Computed values

Task: estimate the r²SCAN+rVV10 result for BiCsTl2 in Pmmn.
Answer: colour CIELAB (L*) 75, colour CIELAB (a*) -2, colour CIELAB (b*) -5 and colour CIELAB (C*) 5

Task: estimate the DFT-r2SCAN result for Mo2NbTa6 in C2/m.
Answer: colour CIELAB (L*) 77, colour CIELAB (a*) 2, colour CIELAB (b*) 1 and colour CIELAB (C*) 2